Task: estimate the r2SCAN+rVV10 result for a freestanding HfO$_{2}$ membrane with (001) faces and 2 cation layers, derived from the tetragonal P42/nmc polymorph (indexed on a 3.6 × 3.6 × 5.2 Å cell, in-plane lattice relaxed, with areas as cut, bare, held to its symmetry) (remark: not checked against measurements; keeps its phase only while its symmetry is held).
Answer: mean Bader charge of the cations in cation layer 1, counted inward from the surface and averaged over the two faces 2.58 e

Task: estimate the r2SCAN+rVV10 result for a slab model of the orthorhombic Pca21 ZrO$_{2}$ (010) surface (free-standing, 6 cation layers) (polar axis c, with 2 NH3 taken up on each face per 27 Å² cell) (remark: not checked against measurements).
Answer: mean Bader charge of the cations in cation layer 1, counted inward from the surface and averaged over the two faces 2.65 e, mean Bader charge of the cations in cation layer 2, counted inward from the surface and averaged over the two faces 2.68 e and mean Bader charge of the cations in cation layer 3, counted inward from the surface and averaged over the two faces 2.68 e

Task: estimate the r2SCAN+rVV10 result for a free-standing (001) film of 8 cation layers cut from polar orthorhombic (Pca21) Hf0.5Zr0.5O2 (polar axis c, Hf and Zr in alternate planes, with 1 × (F⁻ added on the positive face and O replaced by F on the negative face) per 26 Å² cell) (remark: not checked against measurements).
Answer: average net cation charge from Bader analysis in cation layer 1, counted from the face with positive bound charge 2.64 e, average net cation charge from Bader analysis in cation layer 2, counted from the face with positive bound charge 2.67 e, average net cation charge from Bader analysis in cation layer 3, counted from the face with positive bound charge 2.67 e, average net cation charge from Bader analysis in cation layer 4, counted from the face with positive bound charge 2.67 e, average net cation charge from Bader analysis in cation layer 5, counted from the face with positive bound charge 2.67 e and average net cation charge from Bader analysis in cation layer 6, counted from the face with positive bound charge 2.67 e